Calculated properties

1. ZrGeO4 (I41/amd, No. 141), point defect S_O, 1 in 24: N12 computed max. energy gap near EF 3.693 eV, computed HOMO-LUMO energy gap ΔEHL 3.693 eV
2. Ga3Al3P4As2 (P-4m2, No. 115), point defect Sn_Ga (next to 4 As), 1 in 12: LDA computed max. energy gap near EF 1.010 eV, computed HOMO-LUMO energy gap ΔEHL 0.000 eV